DFT results

Ta (elemental tantalum) (Im-3m, No. 229), random substitution of tantalum by titanium, 25.0 defects per 100 lattice sites by DFT-PBEsol => shortest distance from Ti to the nearest Ti 2.78 Å, shortest distance from Ti to the nearest Ta 2.77 Å, shortest distance from Ta to the nearest Ta 2.76 Å